Calculated properties

Sc2SbTe (P4/mmm); LDA; density of states within about 0.2 eV of the Fermi energy: 0.474 states/eV per atom; mean magnitude of the group velocity on the Fermi surface: 5.525 10⁵ m/s
MgLa2Ag (Fm-3m); r²SCAN; density of states within about 0.2 eV of the Fermi energy: 1.155 states/eV per atom; mean magnitude of the group velocity on the Fermi surface: 3.076 10⁵ m/s; Drude ħω_p (rms average over x, y and z): 4.048 eV; direction-averaged ρλ: 13.67 10⁻¹⁶ Ω m²
dinickel phosphide (Ni2P) (P-62m); r²SCAN; density of states within about 0.2 eV of the Fermi energy: 0.577 states/eV per atom
MgSc3Ir2 (P4/mmm); HSE06; density of states within about 0.2 eV of the Fermi energy: 0.259 states/eV per atom; G_VRH: 64.73 GPa; VRH Young's modulus: 156.7 GPa; C11: 252.6 GPa; C12: 22.33 GPa; C13: 39.69 GPa
CoAuBi3 (P21/m), +2% biaxial strain in the (001) plane, other dimensions held; HISS+SOC; density of states within about 0.2 eV of the Fermi energy: 0.310 states/eV per atom
CaZnGa2 (Cmcm); r2SCAN+rVV10; density of states within about 0.2 eV of the Fermi energy: 0.326 states/eV per atom
VTa2 (I4/mmm); r2SCAN+SOC; density of states within about 0.2 eV of the Fermi energy: 1.467 states/eV per atom; mean magnitude of the group velocity on the Fermi surface: 3.909 10⁵ m/s
NiAl4 (R-3m); HSE06; density of states within about 0.2 eV of the Fermi energy: 0.316 states/eV per atom
ScZrV2Bi2 (I4mm), on the lattice of ScZrV2Sb2; WC; density of states within about 0.2 eV of the Fermi energy: 0.595 states/eV per atom
rock-salt TiN (Fm-3m), +1.2% shear strain between [001] and [110]; AM05; density of states within about 0.2 eV of the Fermi energy: 0.402 states/eV per atom; mean magnitude of the group velocity on the Fermi surface: 7.267 10⁵ m/s; Drude ħω_p (rms average over x, y and z): 7.883 eV; direction-averaged ρλ: 5.948 10⁻¹⁶ Ω m²; E(ε) − E(0): 0.731 meV/atom; shear stress component: 2.049 GPa [measured: unstrained TiN (Fm-3m): plasma energy = 7 eV]
WPd3 (I4/mmm), +1% uniaxial strain along [110]; WC; density of states within about 0.2 eV of the Fermi energy: 0.680 states/eV per atom; mean magnitude of the group velocity on the Fermi surface: 3.791 10⁵ m/s
BaPt2As (I-42d), -1% uniaxial strain along [110]; HISS (remark: doubtful); density of states within about 0.2 eV of the Fermi energy: 0.186 states/eV per atom
Zn8Al (I4/mmm); r²SCAN; density of states within about 0.2 eV of the Fermi energy: 0.272 states/eV per atom
Ca2PdNiZn (Imm2), -1.5% biaxial strain in the (001) plane; HSE06; density of states within about 0.2 eV of the Fermi energy: 0.336 states/eV per atom; E(ε) − E(0): 2.637 meV/atom; mean biaxial stress (tension positive): -1.448 GPa
CaMgAu2 (P4/mmm), +2.4% shear strain between [100] and [001]; r²SCAN; density of states within about 0.2 eV of the Fermi energy: 0.381 states/eV per atom; mean magnitude of the group velocity on the Fermi surface: 8.649 10⁵ m/s; E(ε) − E(0): 0.936 meV/atom; shear stress component: 0.628 GPa
Nb2WTaC4 (Cm); HSE06; density of states within about 0.2 eV of the Fermi energy: 0.440 states/eV per atom
FeZn5 (R32); r²SCAN (remark: not the ground state); density of states within about 0.2 eV of the Fermi energy: 0.386 states/eV per atom; spin polarisation in the vicinity of the Fermi level: -43.79 %; maximum atom-resolved spin moment: 2.740 Bohr magnetons
Zr6GaAl (P-6m2); N12; density of states within about 0.2 eV of the Fermi energy: 0.849 states/eV per atom
Ba2IrZnN (P4/mmm); PBEsol; density of states within about 0.2 eV of the Fermi energy: 0.443 states/eV per atom
BaLa2Ag3 (P4/mmm); WC; density of states within about 0.2 eV of the Fermi energy: 0.959 states/eV per atom
hexagonal CoNiP (P-62m); r²SCAN; density of states within about 0.2 eV of the Fermi energy: 0.561 states/eV per atom
dipalladium silicide (Pd2Si) (R-3m); rSCAN; density of states within about 0.2 eV of the Fermi energy: 0.231 states/eV per atom; relative total energy (P-62m phase taken as zero): 91.43 meV/atom
Ta2Nb2Ru (I4/mmm); r²SCAN; density of states within about 0.2 eV of the Fermi energy: 0.578 states/eV per atom; G_VRH: 85.20 GPa; VRH Young's modulus: 226.3 GPa; C11: 350.9 GPa; C12: 171.0 GPa; C13: 145.5 GPa
NiAl (Amm2), on the lattice of AgAl; MGGAC; density of states within about 0.2 eV of the Fermi energy: 0.534 states/eV per atom